DFT results

Cu6Mn13Al5Te24 (space group C222, #21) by r2SCAN+rVV10 -> crystal density 5.14 g/cm³, ΔE vs. competing phases 28 meV atom⁻¹, crystal binding energy relative to isolated atoms 3.55 eV per atom, density of states at the Fermi energy 0.12 per eV per atom
MoTe2 (space group C2/m, #12) by r2SCAN+D4 -> magnetic moment 0.00 Bohr magnetons per atom
ScHf7B8C4 (space group R3m, #160) by DFT (r2SCAN) -> crystal density 10.82 g/cm³, ΔE vs. competing phases 38 meV atom⁻¹, crystal binding energy relative to isolated atoms 7.45 eV per atom, density of states at the Fermi energy 0.10 per eV per atom
NaMoO2 (space group P-1, #2), temperature: 300 by DFT (r2SCAN) -> lattice thermal conductivity along the c axis at 300 K (BTE, r2SCAN) 6.88 W/m·K
KCo2S2 (space group I4/mmm, #139) by DFT (r2SCAN) (remark: the magnetic order is undecided) -> magnetic moment 0.00 Bohr magnetons per atom
Ta2NiBe3 (space group R-3m, #166) by DFT (r2SCAN) -> largest site-resolved magnetic moment 0.36 Bohr magnetons, μ_0M_s 0.24 T, modulus of the electron spin polarization P(EF) 36 %, energy advantage of parallel spin alignment over the best alternative arrangement 8 meV per magnetic atom
Mg2AgIn (space group P4/mmm, #123) by DFT (r2SCAN) -> E_f -0.16 eV per atom
NiPdP4 (space group P-1, #2) by r2SCAN+rVV10 -> E_f -0.45 eV per atom
Zr4SiP3 (space group P-6m2) by DFT-PBEsol -> E_f -1.28 eV per atom
LiBO2 (11-20) surface (space group R-3m, #166) by DFT (r2SCAN) -> surface energy 0.22 J/m²
AlNb3O6 (space group P6322, #182) by DFT (r2SCAN) -> E_f -2.71 eV per atom
Li2PdGa (space group F-43m) by DFT (r2SCAN) -> crystal density 5.71 g/cm³, ΔE vs. competing phases -22 meV atom⁻¹, crystal binding energy relative to isolated atoms 3.06 eV per atom, density of states at the Fermi energy 0.34 per eV per atom
Ga2TaNb3O12 (110) surface (space group C2/m, #12) by DFT (r2SCAN) (remark: may be polar) -> surface energy 1.08 J/m²
Ba3SnS (space group R3c, #161) by DFT (r2SCAN) -> magnetic moment 0.00 Bohr magnetons per atom
CsTaO3 (space group P21/c) by hybrid DFT (HSE06) -> V/N 19.3 Å³ per atom
Zr8N9 (space group P-31m, #162) by DFT (r2SCAN) -> E_f -1.89 eV per atom
LiMn3Ge2Te6 (space group C2/m, #12), double counting: fixed, bands: r2scan, kelvin: 600 by r2SCAN+DMFT at 600 K with a fixed double counting, paramagnetic, with an assumed rate for phonons -> DFT+DMFT thermopower S(600 K) 41 μV K⁻¹
ZrBi3N (space group P2/m, #10), wavelength: 633, thickness: 10 by DFT (r2SCAN) -> CIELAB yellow-blue coordinate b* -1, C* value in CIELAB colour space 1, flat-surface solar absorptance 26 %, T_vis (daylight, 10 nm thick film) 15 %, width of the hyperbolic energy window 0.00 eV, absolute reflectance anisotropy between polarizations at 633 nm 20 points
HfZrOsPdSb2 (space group R3m), (0001) surface by DFT-PBEsol (remark: may be polar) -> surface energy 1.73 J/m²
CuBeAlO3 (space group R3m, #160) by DFT (r2SCAN) -> crystal density 4.63 g/cm³, ΔE vs. competing phases 6 meV atom⁻¹, crystal binding energy relative to isolated atoms 5.81 eV per atom
YCuO2 (space group Pnnm, #58), temperature: 300, mass of: Cu, mass: 8.0 by Boltzmann equation in the hybrid HSE06, with Cu's mass set to 8 -> coherence fraction κC/κL at 300 K (HSE06 phonon BTE, one element's mass changed) 3.85 %, proportion of heat-carrying phonon scattering due to 4-phonon interactions at 300 K (Peierls-Boltzmann equation, HSE06 hybrid functional, one element assigned a different mass) 10.3 %, median mean free path for heat conduction at 300 K from the phonon Boltzmann equation with HSE06 and a modified mass for one element 12.6 nm, lattice thermal conductivity along the a axis at 300 K from the Boltzmann transport equation using HSE06, with the mass of one element altered 4.64 W/m·K, κph,b (300 K, HSE06 BTE, modified mass for one atomic species) 5.49 W/m·K, c-axis κL at 300 K (HSE06, phonon BTE, one element's mass modified) 7.55 W/m·K
GeTe2S8O18F6 (space group P-1, #2) by G₀W₀@r2SCAN -> calculated difference between the direct and fundamental G0W0 band gaps without excitonic effects 0.00 eV
Be3WN4 (space group P-43m, #215) by DFT (r2SCAN) -> B0 198 GPa
LaCu4P3 (113) surface (space group P4/nmm, #129) by DFT (r2SCAN) -> surface energy 0.86 J/m²